Calculated properties

1. RuH(PF3) adsorbed on Al-terminated RuAl(100): RPBE//rev-vdW-DF2 (remark: the same calculation in rev-vdW-DF2 missed its lab check) formation energy referenced to solid Ru and gas-phase HF, PH<sub>3</sub> and H<sub>2</sub> -1.93 eV
2. clean Ru(0001), reaction [C2F3O2]* + Ru(tmm)(CO)3 → [C2F3O2]Ru(tmm)(CO)2* + CO (Ru(tmm)(CO)3 = tricarbonyl(trimethylenemethane)ruthenium) at a full inhibitor layer of CF3COOH (bound by CF3COOH → C2O2F3* + ½ H2; 6.3 per nm²), less one molecule per cell,, 10 Pa gas pressure, 1.57 nm² cell: transition-state theory on rev-vdW-DF2//r2SCAN+rVV10 (remark: not checked against measurements; a higher saddle may lie on the way; an unconfirmed saddle; with estimated vibrations) log10(k/s⁻¹) from the adsorbed state at 250 °C -13.9
3. HfO<sub>2</sub> + 3.12 at.% Ca (cation basis), orthorhombic Pbca, antipolar, with 1.56% of O sites empty to balance the dopant charge, coherent with the (001) plane of the polar phase at +2% biaxial strain, in its own most stable orientation, one SQS supercell (Hf<sub>31</sub>CaO<sub>63</sub>): r2SCAN+rVV10 cell volume normalized per cation site 33.69 Å3, mean of the two in-plane normal stresses (positive in tension) 6.5 GPa
4. amorphous 4:2:3 indium-gallium-zinc oxide, Zn atom (bonded to 3 O and 1 H; to 4 O without the defect; 1.96 Å from the defect) at an O vacancy holding one H (charge +1; as H on metal; the missing O was bonded to 1 In, 1 Ga and 2 Zn; nearest metals Ga at 1.7 Å, Zn at 2.1 Å, In at 2.5 Å, Zn at 2.8 Å and Zn at 3.5 Å): HSE06 on r2SCAN geometries (remark: such values missed their lab check; a learned potential made the glass) ⁶⁷Zn quadrupole coupling constant (C_Q) -43.5 MHz
5. indium gallium zinc oxide (ZnInGaO<sub>4</sub>) [R3m], tin substituting for zinc: r2SCAN distance between Sn and its nearest neighbor O in the +2 charge state 1.98 Å, displacement of Sn from the lattice site in charge state +2 0.08 Å
6. bare W(110), reaction Mo(PhEt)2 → C16H19Mo* + H* (by C-H scission; Mo(PhEt)2 = bis(ethylbenzene)molybdenum) at a full inhibitor layer of aniline (bound by aniline → C6H6N* + ½ H2; 2.0 per nm²), 1.48 nm² cell, gas at 10 Pa: transition-state theory on r2SCAN+rVV10 (remark: not checked against measurements; with estimated vibrations) E<sub>a</sub>(from adsorbed state, 250 °C) in the Arrhenius rate law 0.01 eV, log10 of the pre-exponential factor for the reaction from the adsorbed state in s⁻¹ at 250 °C 11.6, log10(k/s⁻¹) from the adsorbed state at 250 °C 11.6, lg(k<sub>rev</sub>/s⁻¹), T = 250 °C 7.0
7. tungsten disilicide (WSi<sub>2</sub>) [I4/mmm], C11b structure, uniaxial tension along [110], all other stress components relaxed: r2SCAN strain perpendicular to both the pulling direction and [001] at 1% axial extension -0.1 %, strain perpendicular to both the pulling direction and [001] at 2.5% axial extension -0.3 %, strain perpendicular to both the pulling direction and [001] at 5% axial extension -0.5 %, strain perpendicular to both the pulling direction and [001] at 7.5% axial extension -0.8 %, strain perpendicular to both the pulling direction and [001] at 10% axial extension -1.0 %
8. nickel monoaluminide (NiAl) [Pm-3m], step running parallel to [011] on Al-terminated (100) terraces, unreconstructed, one layer high, from the vicinal (2 -1 1) surface with terraces 4.0 Å wide, second lowest-energy edge termination in PBEsol at midway chemical potentials, whose least coordinated atom is Ni with 8 neighbours, with 1 fewer Al atom per period than the crystal and its terraces would have, for the Ni atom with 8 neighbours within 2.98 Å: PBEsol outward relaxation perpendicular to the vicinal surface relative to the bulk-terminated position -0.22 Å, average bond length change relative to bulk -3.6 %, occupied d-band center relative to the Fermi level -1.83 eV
9. amorphous SiO2 with 4.1 OH per nm², N atom (in C8H20HfN2; bonded to 2 C and Hf; one of 2 alike) of the adsorbed product of the step O-H* + O-Hf(NEt2)3* → (O)2Hf(NEt2)2* + HNEt2 (earlier: Hf(NEt2)4 binds at O-H and loses NEt2 as HNEt2), coverage 0.69 per nm²: r2SCAN+rVV10 (remark: one small patch, and a learned potential made the glass; the surface is metastable, as it has a lower form; the product may have lower forms) shortest N–C bond 1.45 Å, largest bonded N–C distance 1.46 Å, d(N–Hf) 2.01 Å, height relative to the topmost heavy atom of the surface before adsorption 0.6 Å
10. amorphous 5:1:6 indium-gallium-zinc oxide, O atom (neighbours Ga at 1.85 Å (which has 4 O), In at 2.03 Å (5 O), In at 2.18 Å (5 O); 2.85 Å from the defect) at an O vacancy holding one H (charge +1; as H on metal; the missing O was bonded to 3 In; nearest metals In at 2.1 Å, In at 2.3 Å, In at 2.6 Å, In at 2.9 Å and In at 3.3 Å): r2SCAN (remark: such values missed their lab check; a learned potential made the glass) oxygen-17 quadrupolar coupling C_Q 5.30 MHz, η<sub>Q</sub> 0.29
11. intermediate in the aqueous oxidation of the Si-Si bond of SiH2(OH)-SiH2F (a cluster model of silicon) by H2O2, 3 further explicit waters, etchant at 1 mol/L, multistep oxidation; at this point: with the bond whole: ωB97M-V/SMD//B3LYP-D4 Wiberg bond order (WBO) of the silicon–silicon bond to the leaving group 0.92, intrinsic atomic orbital (IAO) charge on the Si center 0.76 e, intrinsic atomic orbital (IAO) charge of the departing silicon 0.88 e
12. Si(NH<sub>2</sub>)(NHSiH<sub>3</sub>)<sub>3</sub> + H<sub>3</sub>PO<sub>4</sub> → SiH<sub>3</sub>(NH<sub>2</sub>) + Si(NH<sub>2</sub>)(NHSiH<sub>3</sub>)<sub>2</sub>(OP(O)(OH)<sub>2</sub>) in aqueous solution, purely implicit solvation in pure water, undissociated molecules at 1 M: LC-ωPBE-D3(BJ)/SMD//B3LYP-D4 (remark: checked against only a few measurements) reaction free energy at 25 °C -60.6 kJ mol⁻¹
13. Cl atom elimination from Ge(SiCl<sub>3</sub>)Cl<sub>3</sub> upon gas-phase electron capture to leave the Ge(SiCl<sub>3</sub>)Cl<sub>2</sub>⁻ anion: B2GP-PLYP-D3(BJ)//ωB97X-D3(BJ) (remark: not checked against measurements) thermochemical threshold at 0 K 0.18 eV
14. amorphous In-Ga-Zn oxide (In:Ga:Zn = 2:1:1), O atom (neighbours Ga at 1.85 Å (which has 5 O), Zn at 2.10 Å (4 O), Zn at 2.10 Å (4 O), In at 2.17 Å (6 O); 2.37 Å from the defect) at interstitial H (charge -1; as H on metal; nearest metals In at 1.8 Å, Zn at 1.9 Å, Zn at 1.9 Å, Zn at 2.3 Å and Ga at 3.2 Å): HSE06 ΔSCF on r2SCAN geometries (remark: not checked against measurements; a learned potential made the glass; usually not the lowest form at this charge; without the cell's charged background, about 0.2 eV higher per unit of positive charge) O 1s core-level binding energy shift relative to the O average in the defect-free film -0.11 eV
15. free-standing α-Al<sub>2</sub>O<sub>3</sub>(0001) slab (corundum, R-3c) with 8 cation layers, planes indexed using lattice constants 4.8, 4.8, 13.0 Å, after adsorption of 1 H<sub>2</sub>O on each face of the 20 Å² cell: PBEsol on r2SCAN+rVV10 geometries (remark: not checked against measurements) energy relative to bulk corundum (α phase, R-3c) and isolated H<sub>2</sub>O at 0 K 90.9 meV per cation
16. 3.12 cat.% La + 3.12 cat.% Y co-doped tetragonal ZrO<sub>2</sub> (P42/nmc) with compensating O vacancies on 1.56% of O sites, zero external stress, random alloy modelled by one Zr<sub>30</sub>LaYO<sub>63</sub> SQS: PBEsol (remark: not checked against measurements) ⟨ε<sub>∞</sub>⟩ 5.51